Simulation summary

Formula  Space group  Theory  Mean interatomic distance between tin and its 4 nearest neighbouring atoms [Å]
GeSnO4  P21/m  GGA-PBEsol  2.019